DFT results

trigonal Ga₈Se₅S₃ [P3m1, no. 156], As substitutional on S (site 3 of 3), 1 in 9
functional: rVV10
remark: doubtful
total spin magnetic moment of the cell: 0.121 Bohr magnetons
largest atomic spin magnetic moment: 0.022 Bohr magnetons